Calculated properties

formula, case, method, remark, thermochemical threshold at 0 K [eV]
the gas-phase dissociative ionization e⁻ + triaz → (CH3)2CHNNNC(CH3)2 + H⁺ + 2 e⁻, "parent molecule: the neutral radical of the 1,3-diisopropyltriazenido ligand", ωB97M-V//ωB97X-D3(BJ), not checked against measurements, 14.91
gas-phase ion-pair formation e⁻ + NHEt → C2H5⁺ + NH⁻ + e⁻, parent molecule: ethylaminyl radical, CCSD(T)//ωB97X-D3(BJ), not checked against measurements, 11.08
gas-phase ion-pair formation e⁻ + TiCpH2 → TiH2⁺ (rearranged) + Cp⁻ + e⁻, -, PBE0-D3(BJ)//ωB97X-D3(BJ), not checked against measurements, 9.16
gas-phase dissociative electron attachment e⁻ + Nb(NtBu)Cl → NbCl⁻ + NtBu, -, B2GP-PLYP-D3(BJ)//ωB97X-D3(BJ), not checked against measurements; a ground state's spin is unsure, 4.86
gas-phase ion-pair formation e⁻ + nHexNH2 → CH3CH2CH2CH2CH2⁻ + CH2NH2⁺ + e⁻, parent molecule: hexylamine, B2GP-PLYP-D3(BJ)//ωB97X-D3(BJ), not checked against measurements, 9.72
gas-phase dissociative ionization e⁻ + GaMe(NHMe) → Ga(NHMe) + CH3⁺ + 2 e⁻, -, r2SCAN-D4//ωB97X-D3(BJ), not checked against measurements, 11.29
gas-phase dissociative electron attachment e⁻ + Y(MeCp)2 → Y(MeCp)⁻ + MeCp, -, ωB97M-V//ωB97X-D3(BJ), not checked against measurements, 3.73
H⁻ formation via the gas-phase ion-pair process SeH + e → H⁻ + Se⁺ + e, -, ωB97M-V//ωB97X-D3(BJ), not checked against measurements, 12.14